First-principles data

Task: estimate the r2SCAN result for PrEuCuS3 (Pnma).
Answer: number of electrons in occupied 3p states per S atom 4.7 and normalized first moment of the occupied S 3p projected density of states about the VBM -4.10 eV

Q: What does r2SCAN give for Ni6InTe2 (I4mm)?
A: The number of electrons in occupied 5s states per Te atom is 1.8, the occupied Te 5s band center relative to the Fermi level is -12.52 eV, the number of electrons in occupied 5p states per Te atom is 4.3 and the occupied Te 5p band center relative to the Fermi level is -4.59 eV.

Task: estimate the r2SCAN result for CaY2GaN (P4/mmm).
Answer: number of electrons in occupied 2p states per N atom 4.4 and occupied N 2p band center relative to the Fermi level -3.31 eV

Task: estimate the r2SCAN result for Sc6MgNi5 (Cmmm).
Answer: number of electrons in occupied 3d states per Sc atom 2.0, occupied Sc 3d band center relative to the Fermi level -1.99 eV, number of electrons in occupied 3d states per Ni atom 8.9 and occupied Ni 3d band center relative to the Fermi level -2.06 eV

Task: estimate the r2SCAN result for Au5In2Al (Cm).
Answer: number of electrons in occupied 3p states per Al atom 2.2 and occupied Al 3p band center relative to the Fermi level -4.22 eV

Q: What does r²SCAN+rVV10 give for NiMnTe2 (P21/c)?
A: The number of electrons in occupied 5p states per Te atom is 4.4 and the occupied Te 5p band center relative to the Fermi level is -3.41 eV.

Task: estimate the r2SCAN result for Zr3NiPd3As4 (Pm).
Answer: number of electrons in occupied 4s states per As atom 1.5, occupied As 4s band center relative to the Fermi level -12.02 eV, number of electrons in occupied 4p states per As atom 3.7 and occupied As 4p band center relative to the Fermi level -4.09 eV

Q: What does r2SCAN give for BaCu2Ga2 (C2/c)?
A: The number of electrons in occupied 4p states per Ga atom is 2.7 and the occupied Ga 4p band center relative to the Fermi level is -2.65 eV.

Q: What does r2SCAN give for FeIr5Al6 (Cmmm)?
A: The number of electrons in occupied 3d states per Fe atom is 7.2, the occupied Fe 3d band center relative to the Fermi level is -1.42 eV, the number of electrons in occupied 5d states per Ir atom is 8.2, the occupied Ir 5d band center relative to the Fermi level is -3.72 eV, the number of electrons in occupied 3p states per Al atom is 2.2 and the occupied Al 3p band center relative to the Fermi level is -5.03 eV.

Q: What does r²SCAN+rVV10 give for C12H17NO4 (C2/c)?
A: The number of electrons in occupied 2p states per N atom is 2.4 and the normalized first moment of the occupied N 2p projected density of states about the VBM is -5.72 eV.

Q: What does r2SCAN give for Y2ScRhGa3Ge2 (Amm2)?
A: The number of electrons in occupied 4s states per Ga atom is 1.1, the occupied Ga 4s band center relative to the Fermi level is -7.27 eV, the number of electrons in occupied 4p states per Ga atom is 2.2, the occupied Ga 4p band center relative to the Fermi level is -3.81 eV, the number of electrons in occupied 4s states per Ge atom is 1.3 and the occupied Ge 4s band center relative to the Fermi level is -9.27 eV.

Task: estimate the r2SCAN result for Ba2ZnF6 (Cmce).
Answer: number of electrons in occupied 5p states per Ba atom 5.9, normalized first moment of the occupied Ba 5p projected density of states about the VBM -9.33 eV, number of electrons in occupied 3d states per Zn atom 10, normalized first moment of the occupied Zn 3d projected density of states about the VBM -3.16 eV, number of electrons in occupied 2p states per F atom 5.8 and normalized first moment of the occupied F 2p projected density of states about the VBM -2.12 eV

Task: estimate the r2SCAN result for VRuRhGa (P4mm).
Answer: number of electrons in occupied 3d states per V atom 3.7, occupied V 3d band center relative to the Fermi level -2.65 eV, number of electrons in occupied 4d states per Ru atom 7.4, occupied Ru 4d band center relative to the Fermi level -3.15 eV, number of electrons in occupied 4d states per Rh atom 8.3 and occupied Rh 4d band center relative to the Fermi level -3.43 eV

Task: estimate the r²SCAN+rVV10 result for KAgHgCl4 (P21/m).
Answer: number of electrons in occupied 3p states per Cl atom 5.6 and normalized first moment of the occupied Cl 3p projected density of states about the VBM -2.10 eV

Task: estimate the r2SCAN result for Nd2AuP2O (C2/m).
Answer: number of electrons in occupied 2p states per O atom 4.8 and occupied O 2p band center relative to the Fermi level -4.58 eV

Task: estimate the r2SCAN result for Sc5Ga2As (Amm2).
Answer: number of electrons in occupied 4s states per As atom 1.6, occupied As 4s band center relative to the Fermi level -11.54 eV, number of electrons in occupied 4p states per As atom 4.0 and occupied As 4p band center relative to the Fermi level -3.51 eV

Q: What does r2SCAN give for La2Cu3In5 (Ibam)?
A: The number of electrons in occupied 5s states per In atom is 1.1, the occupied In 5s band center relative to the Fermi level is -5.68 eV, the number of electrons in occupied 5p states per In atom is 2.3 and the occupied In 5p band center relative to the Fermi level is -2.55 eV.

Q: What does r2SCAN give for La8Sn5Te (I-4)?
A: The number of electrons in occupied 5p states per Sn atom is 3.0, the occupied Sn 5p band center relative to the Fermi level is -1.60 eV, the number of electrons in occupied 5s states per Te atom is 1.6, the occupied Te 5s band center relative to the Fermi level is -12.10 eV, the number of electrons in occupied 5p states per Te atom is 4.4 and the occupied Te 5p band center relative to the Fermi level is -3.97 eV.

Task: estimate the r²SCAN+rVV10 result for C6H8Cl2O4Pb2 (P21/c).
Answer: number of electrons in occupied 2p states per C atom 2.7, normalized first moment of the occupied C 2p projected density of states about the VBM -4.75 eV, number of electrons in occupied 2p states per O atom 4.7, normalized first moment of the occupied O 2p projected density of states about the VBM -3.20 eV, number of electrons in occupied 3p states per Cl atom 5.5 and normalized first moment of the occupied Cl 3p projected density of states about the VBM -1.63 eV

Task: estimate the r²SCAN+rVV10 result for TlDyTe2 (R-3m).
Answer: number of electrons in occupied 5p states per Te atom 4.5 and normalized first moment of the occupied Te 5p projected density of states about the VBM -2.80 eV

Q: What does r2SCAN give for Rb2Zn(SeO4)2·6H2O (P21/c)?
A: The number of electrons in occupied 4p states per Se atom is 1.4, the normalized first moment of the occupied Se 4p projected density of states about the VBM is -4.87 eV, the number of electrons in occupied 2p states per O atom is 5.0 and the normalized first moment of the occupied O 2p projected density of states about the VBM is -2.59 eV.

Q: What does r²SCAN+rVV10 give for C8H12N12 (P21/c)?
A: The number of electrons in occupied 2p states per C atom is 2.7, the normalized first moment of the occupied C 2p projected density of states about the VBM is -4.41 eV, the number of electrons in occupied 1s states per H atom is 0.6, the normalized first moment of the occupied H 1s projected density of states about the VBM is -4.17 eV, the number of electrons in occupied 2p states per N atom is 3.2 and the normalized first moment of the occupied N 2p projected density of states about the VBM is -4.09 eV.

Q: What does r2SCAN give for Cs2Rb3F5 (C2/m)?
A: The number of electrons in occupied 5p states per Cs atom is 5.9, the normalized first moment of the occupied Cs 5p projected density of states about the VBM is -5.27 eV, the number of electrons in occupied 4p states per Rb atom is 6.0, the normalized first moment of the occupied Rb 4p projected density of states about the VBM is -7.65 eV, the number of electrons in occupied 2p states per F atom is 5.9 and the normalized first moment of the occupied F 2p projected density of states about the VBM is -0.38 eV.

Task: estimate the r2SCAN result for Rh2NiGe (Fmmm).
Answer: number of electrons in occupied 4d states per Rh atom 8.4, occupied Rh 4d band center relative to the Fermi level -2.80 eV, number of electrons in occupied 3d states per Ni atom 8.7, occupied Ni 3d band center relative to the Fermi level -2.01 eV, number of electrons in occupied 4s states per Ge atom 1.4 and occupied Ge 4s band center relative to the Fermi level -9.79 eV

Task: estimate the r²SCAN+rVV10 result for C10H12Se4 (P21/c).
Answer: number of electrons in occupied 2p states per C atom 3.2, number of electrons in occupied 1s states per H atom 0.7, normalized first moment of the occupied H 1s projected density of states about the VBM -5.91 eV, number of electrons in occupied 4p states per Se atom 4.0 and normalized first moment of the occupied Se 4p projected density of states about the VBM -3.29 eV

Q: What does r2SCAN give for Sr5LaIn6 (Cmmm)?
A: The number of electrons in occupied 5d states per La atom is 2.2, the occupied La 5d band center relative to the Fermi level is -1.89 eV, the number of electrons in occupied 4f states per La atom is 0.1, the occupied La 4f band center relative to the Fermi level is -0.86 eV, the number of electrons in occupied 5s states per In atom is 1.5 and the occupied In 5s band center relative to the Fermi level is -5.21 eV.

Task: estimate the r2SCAN result for Sr2YPdO6 (Fm-3m).
Answer: number of electrons in occupied 4d states per Y atom 1.4, occupied Y 4d band center relative to the Fermi level -2.55 eV, number of electrons in occupied 4d states per Pd atom 7.5, occupied Pd 4d band center relative to the Fermi level -4.37 eV, number of electrons in occupied 2p states per O atom 5.0 and occupied O 2p band center relative to the Fermi level -1.94 eV

Task: estimate the r²SCAN+U result for Na2NpVO6 (C2/m).
Answer: number of electrons in occupied 6d states per Np atom 1.7, normalized first moment of the occupied Np 6d projected density of states about the VBM -4.18 eV, number of electrons in occupied 5f states per Np atom 3.6, normalized first moment of the occupied Np 5f projected density of states about the VBM -2.32 eV, number of electrons in occupied 3d states per V atom 2.9 and normalized first moment of the occupied V 3d projected density of states about the VBM -3.20 eV

Task: estimate the r²SCAN+rVV10 result for C12H12N4O7 (P21).
Answer: number of electrons in occupied 2p states per C atom 2.6, normalized first moment of the occupied C 2p projected density of states about the VBM -4.95 eV, number of electrons in occupied 1s states per H atom 0.6, normalized first moment of the occupied H 1s projected density of states about the VBM -5.72 eV, number of electrons in occupied 2p states per O atom 4.5 and normalized first moment of the occupied O 2p projected density of states about the VBM -3.68 eV

Task: estimate the r2SCAN result for Ba2Au5Si2 (P4/mmm).
Answer: number of electrons in occupied 5p states per Ba atom 6.0, occupied Ba 5p band center relative to the Fermi level -14.30 eV, number of electrons in occupied 5d states per Au atom 9.7, occupied Au 5d band center relative to the Fermi level -4.93 eV, number of electrons in occupied 3p states per Si atom 3.5 and occupied Si 3p band center relative to the Fermi level -3.62 eV

Task: estimate the r²SCAN+U+rVV10 result for Sr3Fe2O5Br2 (I4/mmm).
Answer: number of electrons in occupied 3d states per Fe atom 5.7, normalized first moment of the occupied Fe 3d projected density of states about the VBM -5.44 eV, number of electrons in occupied 2p states per O atom 5.3, normalized first moment of the occupied O 2p projected density of states about the VBM -2.39 eV, number of electrons in occupied 4p states per Br atom 5.7 and normalized first moment of the occupied Br 4p projected density of states about the VBM -2.29 eV

Q: What does r2SCAN give for Sc8AsP3Te4 (R-3m)?
A: The number of electrons in occupied 3d states per Sc atom is 1.9, the occupied Sc 3d band center relative to the Fermi level is -2.92 eV, the number of electrons in occupied 4s states per As atom is 1.6, the occupied As 4s band center relative to the Fermi level is -11.52 eV, the number of electrons in occupied 4p states per As atom is 4.1 and the occupied As 4p band center relative to the Fermi level is -3.39 eV.